We ran SevenNet-0 (machine-learned potential) on Na2As2SnS6 (P-3) and found that its lowest optical-branch frequency at the BZ center (negative for an imaginary mode) is 56.13 cm^-1.
We ran DFT-PBEsol on L12 LuAl3 and found that its lowest optical-branch frequency at the BZ center (negative for an imaginary mode) is 184.0 cm^-1.
We ran DFT-PBEsol on LiPtGa2 (Fm-3m) and found that its lowest optical-branch frequency at the BZ center (negative for an imaginary mode) is 136.0 cm^-1.
We ran PET-MAD-S 1.6 (machine-learned potential) on Sn2GeSi7 (Imm2) and found that its lowest optical-branch frequency at the BZ center (negative for an imaginary mode) is 61.55 cm^-1.